First-principles data

I on the S site (site 1 of 3) in Pb₅CdS₃Se₃ (space group #25) (1 in 6) was studied in HSE06, where its ΔE_sub equals 0.87 eV. Within PBEsol, Ru on the In site in cubic InP (space group #216) (1 in 16) is found to have a ΔE_sub of 1.58 eV. Within optB86b-vdW, Bi on the S site (next to 6 Pb) in Pb₃Sn₂S₂Se₃ (space group #160) (1 in 8) (remark: doubtful: it includes the strain energy of another functional's geometry) is found to have a ΔE_sub of 2.23 eV. Within MACE-MPA-0 (machine-learned potential), B on the Si site (site 3 of 4) in SiGe (space group #146) (1 in 24) is found to have a ΔE_sub of 1.13 eV. Te on the S site (next to 2 Ag and 2 As) in Ag₂AsS₃ (space group #8) (1 in 15) was studied in vdW-DF-cx (remark: doubtful: it includes the strain energy of another functional's geometry), where its ΔE_sub equals 0.61 eV. Within PBEsol, Ti on the Zr site in Zr₃Au₂Al (space group #227) (1 in 12) is found to have a ΔE_sub of 0.39 eV. Cu on the Ag site in Ag₂ZnSnS₄ (space group #121) (1 in 8) was studied in r2SCAN, where its ΔE_sub equals -0.25 eV. In on the Zn site in Sc₂Cu₂Zn (space group #127) (1 in 6) was studied in PBEsol, where its ΔE_sub equals -0.72 eV. Pb on the Al site in Ga₃AlP₄ (space group #20) (1 in 8) was studied in PBEsol+D3(BJ) (remark: doubtful: it includes the strain energy of another functional's geometry), where its ΔE_sub equals 2.66 eV. Within MS-PBEl, Zr on the Hf site in ScHfP₂ (space group #141) (1 in 8) (remark: doubtful: it includes the strain energy of another functional's geometry) is found to have a ΔE_sub of -0.29 eV. Within HSE06, Fe on the Al site in 2H-AgAlO₂ (1 in 8) is found to have a ΔE_sub of 3.78 eV. Cl substituting for As in zinc-blende GaAs (space group F-43m) (1 in 27) was studied in r2SCAN (remark: doubtful), where its ΔE_sub equals 1.63 eV.